First-principles data

compound  system  method  remark  quadrupole coupling C_Q of ¹⁷O [MHz]
reduced-density amorphous InGaZnO₄ (ρ = 5.53 g cm⁻³)  O atom (bonded to 3 In and 1 Zn; 3.80 Å from the defect) at an O vacancy holding one H (charge -1; as H on metal; the missing O was bonded to 4 In; nearest metals In at 1.9 Å, In at 2.0 Å, In at 2.5 Å, In at 2.7 Å and Ga at 3.6 Å)  LAK on r2SCAN geometries  such values missed their lab check; a learned potential made the glass; metals trap two of the electrons, and in HSE06 such forms are almost never as stable as charge +1; includes a lasting rearrangement of the glass  -1.30